First-principles data

| formula | system | theory | remark | O K-edge onset energy (σ = 0.25 Mb) [eV] | spectral centroid Ec of the oxygen K-edge absorption in the range 528 to 548 eV [eV] | X-ray absorption peak energy Ep (O K edge, 1st of 2 peaks) [eV] | position of the 2nd of 2 oxygen K-edge absorption peaks [eV] |
|---|---|---|---|---|---|---|---|
| amorphous In-Ga oxide (In:Ga = 3:1) | O atom (neighbours Ga at 1.89 Å (which has 4 O), Ga at 1.97 Å (4 O), In at 2.23 Å (6 O), In at 2.43 Å (5 O); 3.97 Å from the defect) at an O vacancy (charge +2; the missing O was bonded to 2 In and 2 Ga; nearest metals Ga at 2.0 Å, Ga at 2.1 Å, In at 2.6 Å, In at 2.7 Å and In at 3.6 Å), 1 eV broadening, energy scale calibrated to ZnO's measured peak | LAK with a full core hole on r2SCAN geometries | such values missed their lab check; a learned potential made the glass | 532.54 | 538.29 | 534.5 | 539.2 |